Simulation summary

* O(2×1)/Mo(110) with threefold-hollow adsorption at θ_O = 0.5, surface Mo atom (bonded to 10 Mo, and to O of the adsorbate; 1.2 Å below the adsorbate-free surface's top heavy atom) beside reacted 2,2,6,6-tetramethyl-3,5-heptanedione (enol) (split into C11H19O2 (on Mo) and H (on O)), 0.55 nm⁻² coverage: r²SCAN+rVV10 (remark: other products may be lower) shortest bond length Mo-Mo 2.58 Å, longest bond length Mo-Mo 3.27 Å, bond length Mo-O (to the adsorbate) 2.27 Å